DFT results

Q: What does EAM (force field) give for the (100) surface of Ti5Au2Al [I4/mmm] (8.0 Å film)?
A: The surface formation energy is 1.17 J m⁻².